Calculations on Al2GaInSb4 (P-4m2, #115) with PET-MAD-S 1.6 (machine-learned potential) yield a lowest zone-center optical phonon frequency (negative if imaginary) of 41.55 cm^-1, a lattice thermal conductivity (κxx + κyy + κzz)/3 at 300 K of 15.58 W/m·K, a lattice thermal conductivity κ⊥ (normal to c) at 300 K of 17.48 W/m·K, a c-axis κ_lat at 300 K of 11.79 W/m·K and a mean κ_lat of the monoisotopic crystal at T = 300 K of 15.72 W/m·K.
Calculations on C15 Cr2Zr (Fd-3m) with DFT (PBEsol) yield a lowest zone-center optical phonon frequency (negative if imaginary) of 189.4 cm^-1.
With PET-OMat-S (machine-learned potential), we obtain for Ru2MoMn3 (P4/mmm, #123) a bulk modulus B of 183 GPa.
With PET-MAD-S 1.6 (machine-learned potential), we obtain for Sr3GeN3 (R-3, #148) a shear modulus (VRH average) of 39.45 GPa, a VRH Young's modulus of 99.37 GPa, an elastic modulus C11 of 134.7 GPa, an elastic modulus C12 of 41.46 GPa, an elastic modulus C13 of 49.16 GPa and an elastic modulus C33 of 83.50 GPa.
Calculations on Ga2Zn2ScSr (P-3m1, #164) with DFT-LDA yield a calculated energy gap of 0.00 eV.
Calculations on GdGaO3 (R3c) with MACE-MPA-0 (machine-learned potential) yield a bulk modulus B of 121 GPa.
Calculations on GaAl2Zn3Ir6 (Immm, #71) with r2SCAN meta-GGA yield a lowest zone-center optical phonon frequency (negative if imaginary) of 85.10 cm^-1.
Calculations on ZnAgSr (Imm2, #44) with DFT (PBEsol) yield a density of states within about 0.2 eV of the Fermi energy of 0.604 states/eV per atom, a shear modulus (VRH average) of 18.01 GPa, a VRH Young's modulus of 47.66 GPa, an orientationally averaged unscreened plasma frequency of 4.324 eV, a ρ0λ averaged over transport directions of 15.99 10⁻¹⁶ Ω m² and a Poisson's ratio (Voigt–Reuss–Hill average) of 0.323.